{"compound": "Ca4Se2BrCl3", "space_group": "Cm", "method": "r²SCAN", "remark": "doubtful", "electron effective mass m* [m_e]": 0.67}